formula, space group, method, result
FRb3S, No. 127, r²SCAN+rVV10, avg. Bader vol. (Rb) 27.6 Å3; avg. Bader vol. (S) 47.9 Å3; avg. Bader vol. (F) 15.2 Å3
Cu4S16Zr7, No. 160, r2SCAN, avg. Bader vol. (Cu) 13.9 Å3; avg. Bader vol. (Zr) 12.4 Å3; avg. Bader vol. (S) 26.7 Å3
AsSc3, No. 63, r2SCAN, avg. Bader vol. (Sc) 18.2 Å3; avg. Bader vol. (As) 31.6 Å3
InNb2Ti3, No. 123, r2SCAN, avg. Bader vol. (Ti) 13.1 Å3; avg. Bader vol. (Nb) 22.6 Å3; avg. Bader vol. (In) 25.3 Å3
Sr2BiCmO6, P21/c, r2SCAN, avg. Bader vol. (Sr) 17.1 Å3; avg. Bader vol. (Bi) 12.7 Å3; mean Bader volume per curium atom 16.8 Å3; avg. Bader vol. (O) 15.1 Å3
Br6NaRb2Y, No. 14, r²SCAN+rVV10, avg. Bader vol. (Rb) 29.1 Å3; avg. Bader vol. (Na) 9.3 Å3; avg. Bader vol. (Y) 14.6 Å3; avg. Bader vol. (Br) 42.1 Å3
CuFe(NO)(CN)5, I4mm, r2SCAN, avg. Bader vol. (Cu) 9.7 Å3; avg. Bader vol. (Fe) 7.5 Å3; avg. Bader vol. (C) 10.8 Å3; avg. Bader vol. (O) 15.7 Å3; avg. Bader vol. (N) 18.5 Å3
AcCsF6Zn, No. 74, r2SCAN, avg. Bader vol. (Cs) 36.0 Å3; avg. Bader vol. (Zn) 9.0 Å3; avg. Bader vol. (Ac) 21.9 Å3; avg. Bader vol. (F) 15.9 Å3